r2SCAN predicts that orthorhombic Lu₅BiSe₄ in Immm has a Debye temperature derived from elastic moduli of 215.4 K. r2SCAN gives monoclinic MgTa₅O₁₂ in C2 an average volume per atom of 13.2 Å³ per atom.